Computed values

VS2Cl2 (001) (P-1) was studied in r²SCAN+D4, where its ionization energy equals 6.25 eV.